{"compound": "substitutional Mn on the Sc site at the Σ5 (210)[001] symmetric tilt grain boundary in L1₂-ordered Al3Sc", "system": "Γ = 1/1.12 atoms/nm²", "method": "DFT-r2SCAN", "remark": "not checked against measurements", "minimum segregation energy over all sites, relative to a substitutional site in bulk Al3Sc (negative if bound) [eV]": -0.33}